Computed values

| crystal | system | functional | remark | result |
|---|---|---|---|---|
| am-InGaZnO4 | O atom (bonded to 1 In, 1 Ga and 1 Zn; 2.77 Å from the defect) at an O vacancy holding one H (charge -1; as H on metal; the missing O was bonded to 3 In and 1 Zn; nearest metals Zn at 1.6 Å, In at 1.9 Å, In at 2.4 Å, In at 2.4 Å and Ga at 3.5 Å) | HSE06 on r²SCAN geometries | such values missed their lab check; a learned potential made the glass; metals trap two of the electrons, and in HSE06 such forms are almost never as stable as charge +1 | C_Q(¹⁷O) 5.42 MHz |
| am-In2O3 | O atom (bonded to 4 In; 4.00 Å from the defect) at an O vacancy holding one H (charge +1; as H on metal; the missing O was bonded to 3 In; nearest metals In at 1.6 Å, In at 2.2 Å, In at 2.4 Å, In at 3.1 Å and In at 3.8 Å) | LAK on r²SCAN geometries | such values missed their lab check; a learned potential made the glass; includes a lasting rearrangement of the glass | C_Q(¹⁷O) -1.94 MHz |
| In-Ga-Zn oxide (amorphous, 5:1:6 metal atomic ratio) | O atom (bonded to 3 In and 1 Zn; 3.14 Å from the defect) at an O vacancy (charge 0; the missing O was bonded to 2 In and 2 Zn; nearest metals Zn at 1.7 Å, In at 1.8 Å, In at 2.0 Å, Zn at 2.4 Å and Zn at 3.1 Å) | HSE06 on r²SCAN geometries | such values missed their lab check; a learned potential made the glass | C_Q(¹⁷O) -1.80 MHz |
| In-Ga-Zn oxide (amorphous, 4:2:3 metal atomic ratio) | O atom (bonded to 1 In, 1 Ga and 1 Zn at 1.95 to 2.11 Å), defect-free, melt-quenched sample 1 | r²SCAN with semicore states | such values missed their lab check; a learned potential made the glass | C_Q(¹⁷O) 4.29 MHz |
| In-Ga-Zn oxide (amorphous, 3:2:1 metal atomic ratio) | O atom (bonded to 2 In and 1 Ga at 1.91 to 2.11 Å), defect-free, melt-quenched sample 1 | LAK on r²SCAN geometries | such values missed their lab check; a learned potential made the glass | C_Q(¹⁷O) 5.59 MHz |
| amorphous In-Ga-Zn oxide (In:Ga:Zn = 2:1:3) | O atom (bonded to 1 Ga and 3 Zn; to 2 Ga and 2 Zn without the defect; 1.98 Å from the defect) at interstitial H (charge +1; as a hydroxyl; nearest metals Zn at 2.3 Å, Zn at 2.4 Å, Ga at 2.5 Å, In at 2.9 Å and In at 2.9 Å) | LAK on r²SCAN geometries | such values missed their lab check; a learned potential made the glass | C_Q(¹⁷O) -4.18 MHz |
| In-Ga-Zn oxide (amorphous, 1:1:2 metal atomic ratio) | O atom (bonded to 2 In and 1 Ga; 3.38 Å from the defect) at an O vacancy holding one H (charge +1; as H on metal; the missing O was bonded to 2 In and 2 Zn; nearest metals Zn at 1.9 Å, In at 2.1 Å, In at 2.5 Å, Zn at 3.0 Å and Ga at 3.4 Å) | LAK on r²SCAN geometries | such values missed their lab check; a learned potential made the glass | C_Q(¹⁷O) 3.35 MHz |
| amorphous In-Ga-Zn oxide (In:Ga:Zn = 2:3:1) | O atom (bonded to 1 In and 2 Ga at 1.85 to 2.14 Å) (the lower in coupling of 2 such), defect-free, quenched sample 2 | LAK on r²SCAN geometries | such values missed their lab check; a learned potential made the glass | C_Q(¹⁷O) 3.28 MHz |
| am-Ga2O3 | O atom (bonded to 3 Ga; 3.31 Å from the defect) at interstitial H (charge +1; as a hydroxyl; nearest metals Ga at 2.3 Å, Ga at 2.4 Å, Ga at 2.5 Å, Ga at 2.7 Å and Ga at 3.1 Å) | HSE06 on r²SCAN geometries | such values missed their lab check; a learned potential made the glass | C_Q(¹⁷O) 5.80 MHz |
| In-Ga-Zn oxide (amorphous, 1:3:2 metal atomic ratio) | O atom (bonded to 2 Ga and 1 Zn; to 2 Ga and 2 Zn without the defect; 3.20 Å from the defect) at an O vacancy holding one H (charge -1; as H on metal; the missing O was bonded to 1 Ga and 3 Zn; nearest metals Ga at 1.6 Å, Zn at 1.6 Å, Ga at 2.0 Å, Ga at 3.2 Å and Ga at 3.3 Å) | HSE06 on r²SCAN geometries | such values missed their lab check; a learned potential made the glass; it may ionize in a larger cell; metals trap two of the electrons, and in HSE06 such forms are almost never as stable as charge +1 | C_Q(¹⁷O) -3.86 MHz |
| amorphous ternary oxide containing indium and gallium in a mole ratio of 3 to 1 | O atom (bonded to 2 In and 1 Ga; 3.38 Å from the defect) at interstitial H (charge -1; as H on metal; nearest metals In at 1.7 Å, Ga at 2.3 Å, In at 3.0 Å, Ga at 3.2 Å and Ga at 3.2 Å) | r2SCAN | such values missed their lab check; a learned potential made the glass; the structure isn't a minimum in HSE06; usually not the lowest form at this charge; includes a lasting rearrangement of the glass | C_Q(¹⁷O) 5.67 MHz; ηQ 0.34 |
| amorphous ternary oxide containing indium and gallium in a mole ratio of 1 to 5 | O atom (bonded to 3 Ga; 3.28 Å from the defect) at an O vacancy holding two H (charge 0; as two H on metals; the missing O was bonded to 3 Ga; nearest metals Ga at 2.0 Å, Ga at 2.0 Å, Ga at 2.5 Å, Ga at 3.2 Å and Ga at 3.6 Å) | LAK on r²SCAN geometries | such values missed their lab check; a learned potential made the glass | C_Q(¹⁷O) 4.14 MHz |